Formula, Case, Functional, Remark, Result
CH3CH2CH2CH2 surface species on an Al3Ti(110) slab with aluminum termination, -, r²SCAN+rVV10//rev-vdW-DF2, the same calculation in rev-vdW-DF2 missed its lab check, formation energy referenced to gas-phase CH4 and H2 2.65 eV
ilmenite PrScO3, stress σ = 0, HSE06 on r²SCAN+rVV10 geometries, not checked against measurements; the ilmenite-type cell's phonons weren't tested, ΔE vs. perovskite 559.8 meV per formula unit
an isolated pair of neutral C and Cr atoms, "lowest electronic state found, the interaction energy over the bare nuclei's repulsion", scalar-relativistic r²SCAN, not checked against measurements, screening function φ(0.1 Å) 0.502; screening function φ(0.125 Å) 0.439; screening function φ(0.15 Å) 0.386; screening function φ(0.2 Å) 0.299; screening function φ(0.25 Å) 0.232; screening function φ(0.3 Å) 0.182
unsupported (001) nanosheet comprising 6 cationic layers of m-ZrO2 (P21/c), 27 Å² surface cell with 1 O chemisorbed on each side of the slab in a peroxide configuration, r²SCAN+rVV10, not checked against measurements; rough, ΔE(S→T) 4.0 eV